Computed values

DFT (r2SCAN) gives Hf2Fe2Ir2ZnAl in P-4m2, No. 115 a 3d orbital population per Zn atom (occupied states) of 9.9, a DOS-weighted average of E − E_F over occupied Zn 3d states of -7.19 eV, a 3p orbital population per Al atom (occupied states) of 2.5 and a DOS-weighted average of E − E_F over occupied Al 3p states of -3.67 eV.
r2SCAN+rVV10 shifted to the HSE06 gap predicts that Bi4CdSe7 in P-3m1, No. 164 has a refractive index in the long-wavelength limit of 3.88, an ε_inf of 15.1, a n(589 nm) of 5.27, a double refraction at long wavelengths of 0.153, a birefringence at a wavelength of 589 nm of 0.475 and an E_onset (direct absorption, α = 1/μm) of 1.34 eV.